{"compound": "InLiNiZr", "space_group": "No. 129", "method": "HISS+SOC", "density of electronic states g(E) within roughly 0.4 eV on either side of the Fermi level [states/eV per atom]": 0.322}
{"compound": "Fe2NiIrGe8", "space_group": "Immm", "method": "DFT-r2SCAN", "density of electronic states g(E) within roughly 0.4 eV on either side of the Fermi level [states/eV per atom]": 0.267, "DOS spin polarization near EF [%]": 28.20, "maximum local spin moment [μB]": 1.124}
{"compound": "Al4As5In2Sb", "space_group": "No. 156", "method": "DFT-r2SCAN", "second-order elastic constant C33 [GPa]": 139.9, "second-order elastic constant C44 [GPa]": 29.22, "Poisson's ratio νH in the Hill approximation": 0.268, "estimated Vickers hardness (empirical correlation) [GPa]": 5.395, "longitudinal sound velocity vl (polycrystalline) [km/s]": 5.014, "vt (polycrystal) [km/s]": 2.823}
{"compound": "Cs2H6NiPd", "space_group": "No. 164", "method": "DFT-HSE06", "formation energy per atom [eV atom⁻¹]": -0.24}
{"compound": "Cl6InMnV", "space_group": "No. 149", "method": "DFT-r2SCAN", "density of electronic states g(E) within roughly 0.2 eV on either side of the Fermi level [states/eV per atom]": 0.392, "DOS spin polarization near EF [%]": 98.28, "maximum local spin moment [μB]": 4.476}
{"compound": "CuIrTi6", "space_group": "No. 139", "method": "DFT (LDA)", "density of electronic states g(E) within roughly 0.2 eV on either side of the Fermi level [states/eV per atom]": 1.004}
{"compound": "Pb4S7Sn3", "space_group": "No. 44", "system": "-1.5% uniaxial strain along [100]", "method": "DFT-PBEsol", "strain energy per atom [meV atom⁻¹]": 1.112, "applied uniaxial stress (σ > 0 for tension) [GPa]": -0.951}
{"compound": "MnNi5Pt4", "space_group": "No. 83", "method": "v2-sregTM", "density of electronic states g(E) within roughly 0.2 eV on either side of the Fermi level [states/eV per atom]": 1.054, "DOS spin polarization near EF [%]": -44.48, "maximum local spin moment [μB]": 3.470}
{"compound": "C4H3BrN2", "space_group": "P21/c", "method": "r²SCAN+D4", "hole eff. mass (directional harmonic avg.) [mₑ]": 1.879}
{"compound": "marcasite-type nickel diselenide", "method": "DFT-PBEsol", "density of electronic states g(E) within roughly 0.2 eV on either side of the Fermi level [states/eV per atom]": 0.591, "modulus of rigidity (Hill average) [GPa]": 36.00, "VRH Young's modulus [GPa]": 97.36, "Poisson's ratio νH in the Hill approximation": 0.352, "longitudinal sound velocity vl (polycrystalline) [km/s]": 4.766, "vt (polycrystal) [km/s]": 2.276}
{"compound": "BiRbSTe", "space_group": "No. 160", "method": "WC", "average volume per atom [Å³/atom]": 32.6}
{"compound": "Ca2Fe2N3", "space_group": "No. 12", "system": "-2.4% uniaxial strain along [010]", "method": "PBEsol+DMFT", "calculated Eg [eV]": 0.00}
{"compound": "Co3Rh", "space_group": "No. 187", "system": "on the lattice of FeCo3", "method": "WC", "density of electronic states g(E) within roughly 0.2 eV on either side of the Fermi level [states/eV per atom]": 1.208, "Fermi velocity averaged over the Fermi surface [10⁵ m/s]": 2.824, "DOS spin polarization near EF [%]": -3.56, "maximum local spin moment [μB]": 1.623}
{"compound": "GeLaMn2Si", "space_group": "No. 107", "system": "+1.5% biaxial strain in the (001) plane, other dimensions held", "method": "MS-PBEl", "remark": "doubtful", "strain energy per atom [meV atom⁻¹]": 13.50, "mean in-plane normal stress in the tension-positive convention [GPa]": -5.633}
{"compound": "V3Te2Se2", "space_group": "C2/m", "system": "spins ferromagnetic", "method": "DFT-r2SCAN", "remark": "doubtful: it relaxed to a cell whose proportions differ from the given one's by over 8%", "density of electronic states g(E) within roughly 0.4 eV on either side of the Fermi level [states/eV per atom]": 0.476, "DOS spin polarization near EF [%]": 97.75, "maximum local spin moment [μB]": 2.330}
{"compound": "TaSn4S6Se4", "space_group": "P3m1", "method": "vdW-DF-cx", "remark": "doubtful: it includes the strain energy of another functional's geometry", "formation energy per atom [eV atom⁻¹]": -0.57}